- SrCuAl2Si (P4/nmm): DFT (PBE) crystal density 3.97 g cm⁻³, energy of cohesion 3.66 eV atom⁻¹, density of states at the Fermi level 0.28 per eV per atom
- Ba2CuSi2O7 (P-421m): DFT (r2SCAN) crystal density 4.59 g cm⁻³, decomposition energy (negative if stable) 23 meV/atom, energy of cohesion 5.90 eV atom⁻¹
- GdCoAl (R-3m): DFT (r2SCAN) crystal density 7.42 g cm⁻³, decomposition energy (negative if stable) 81 meV/atom, energy of cohesion 4.41 eV atom⁻¹, density of states at the Fermi level 0.66 per eV per atom
- Mn(BF4)F2 (P21): r2SCAN+U+rVV10 crystal density 3.36 g cm⁻³, decomposition energy (negative if stable) 46 meV/atom
- Ba2ZnO2Cl2 (I4/mmm): DFT (r2SCAN) crystal density 5.16 g cm⁻³, decomposition energy (negative if stable) 34 meV/atom, energy of cohesion 4.52 eV atom⁻¹
- K2PdF4 (I4/mmm): DFT (r2SCAN) crystal density 3.62 g cm⁻³, decomposition energy (negative if stable) 32 meV/atom, energy of cohesion 3.69 eV atom⁻¹
- CaPd2Br6 (P-31c): DFT (r2SCAN) crystal density 5.10 g cm⁻³, energy of cohesion 2.97 eV atom⁻¹
- La2Ce5O10Te2 (I4/mmm): DFT (PBE) crystal density 6.78 g cm⁻³, decomposition energy (negative if stable) -5 meV/atom, energy of cohesion 6.67 eV atom⁻¹, density of states at the Fermi level 1.26 per eV per atom